| crystal | symmetry | system | method | remark | top optical phonon [cm⁻¹] |
|---|---|---|---|---|---|
| TiGeO₄ | I4̄m2 | -3.6% biaxial strain in the (110) plane, other dimensions held | SevenNet-l3i5 (machine-learned potential) | without LO-TO splitting | 770 |
| B₂ClBr₅ | Pm | - | HSE06+D3 | without LO-TO splitting | 916 |
| Ge₈SiC | Imm2 | -3.6% biaxial strain in the (001) plane, other dimensions held | DFT-PBEsol | without LO-TO splitting | 522 |
| V₂S | P4/nmm | - | rVV10 | without LO-TO splitting | 369 |
| Au2PdZn | P4/mmm | - | hybrid DFT (HSE06) | without LO-TO splitting | 175 |
| TiCu₂Ag₂Te₄ | I4̄2m | - | DFT-PBEsol | without LO-TO splitting | 274 |
| In₂La₃ | I4/mmm | - | hybrid DFT (HSE06) | without LO-TO splitting | 106 |
| AlGaP₂ | R3m | +1.5% biaxial strain in the (0001) plane | DFT (r2SCAN) | without LO-TO splitting | 429 |
| NiTi₃ | Pm3̄n | - | PET-OMat-S (machine-learned potential) | without LO-TO splitting | 301 |
| Y2PtGa3 | Cm | - | DFT-PBEsol | without LO-TO splitting | 217 |
| CdCaNH | P6₃mc | - | DFT (r2SCAN) | without LO-TO splitting | 1416 |
| NbW2Si6 | C222 | - | PET-OMat-S (machine-learned potential) | without LO-TO splitting | 417 |